First-principles data

bare W(110) slab, reaction MoCl5 → MoCl4* + Cl* at a full inhibitor layer of 1-hexyne (bound by BuCCH → C6H9* + ½ H2; 5.4 per nm²), cell footprint 1.48 nm² | r2SCAN+rVV10 (remark: an unconfirmed saddle) | reacting Mo···Cl separation at the transition state 3.78 Å | reacting Mo···W separation at the transition state 3.84 Å | reacting Cl···W separation at the transition state 3.49 Å